First-principles data

MS0 gives Hf2N2Se [P63/mmc] a hole effective mass (harmonic mean over directions) of 0.403 m_0.

DFT-PBEsol predicts that BeOsSi [I4mm] has a hole effective mass (harmonic mean over directions) of 0.310 m_0, a Voigt–Reuss–Hill shear modulus of 202.2 GPa, an aggregate Young's modulus Y (VRH) of 480.8 GPa, a c11 of 483.9 GPa and a c12 of 139.8 GPa.

r2SCAN+D3(BJ) predicts that MoSe6Te2W3 [Pmm2] (applied [010]–[001] shear of +4.5%) has a hole effective mass (harmonic mean over directions) of 0.604 m_0, an elastic strain energy of 2.236 meV/atom and a τ of 0.654 GPa.

DFT-PBEsol gives CdMnSe2 [Cm] (biaxially strained by -1.6% in the (001) plane) (remark: doubtful) a hole effective mass (harmonic mean over directions) of 0.408 m_0.

DFT (r2SCAN) gives PbCdSnS3 [P3m1] a hole effective mass (harmonic mean over directions) of 0.460 m_0.

AK13 gives Cd3HgTe8Zn4 [R3m] a hole effective mass (harmonic mean over directions) of 0.295 m_0.

HSE06+D3 predicts that NO2 [P-1] (4.5 GPa) (remark: doubtful) has a hole effective mass (harmonic mean over directions) of 1.318 m_0.

DFT (r2SCAN) predicts that Mg2Pb3S3Se2 [Imm2] (8 GPa) has a hole effective mass (harmonic mean over directions) of 0.229 m_0.

rVV10 gives C10H8As3O6V [C2] (remark: doubtful) a hole effective mass (harmonic mean over directions) of 4.238 m_0.

HLE17 predicts that Hf3S5Se [Cm] (applied [010]–[100] shear of +1.5%) has a hole effective mass (harmonic mean over directions) of 0.409 m_0.

DFT-PBEsol gives Ta2O5 [C2/m] (-2.25% biaxial strain in the (010) plane) a hole effective mass (harmonic mean over directions) of 1.245 m_0, an elastic strain energy of 8.673 meV/atom and an average in-plane stress (tensile positive) of -3.280 GPa.

DFT (r2SCAN) predicts that SnS2 [Fd-3m] (+1.2% shear strain between [001] and [110]) (remark: doubtful) has a hole effective mass (harmonic mean over directions) of 0.866 m_0.